Computed values

compound	space group	case	theory	remark	result
Pd2BC2	I4/mmm	-	PBE	-	electronic density of states near the Fermi level (within about 0.2 eV) 0.351 states/eV per atom
CoTi	Pm-3m	-	r2SCAN	-	electronic density of states near the Fermi level (within about 0.2 eV) 0.611 states/eV per atom; spin polarization near EF 64.90 %; max. atomic spin moment ms 1.272 μB
Heusler FeCo2In	Fm-3m	-	PBE	doubtful	electronic density of states near the Fermi level (within about 0.2 eV) 0.321 states/eV per atom; spin polarization near EF 29.16 %
PbSi	F-43m	-	PBE	-	ρ 6.294 g cm⁻³; mean nearest-neighbor separation 2.722 Å; cell parameter a 6.285 Å; mean Si-site bond distance (CN = 4) 2.722 Å
Pd3P2S8	P-3m1	-	rev-vdW-DF2	-	hole effective mass (harmonic mean over directions) 1.250 m_e
Tl2Ga2Se3Te	P3m1	-	rev-vdW-DF2	-	atomic volume 29.3 Å³/atom
BaFe2TiO6	R3	+2% [0001] uniaxial strain	PBEsol	-	calculated lowest direct band-gap energy E_dir 0.672 eV
Sn4PbGe5	R3m	-	r2SCAN	-	atomic volume 29.5 Å³/atom